Computed values

Q: What does DFT-r2SCAN give for a (100) slab of t-HfO2 (slab thickness = 5.4 Å) (remark: doubtful: it includes the strain energy of another functional's geometry)?
A: The surface energy is 2.1 J/m^2.

Task: estimate the PET-MAD-S 1.6 (machine-learned potential) result for a (11-20) slab of 9R-ZnS (slab thickness = 3.8 Å).
Answer: surface energy 0.4 J/m^2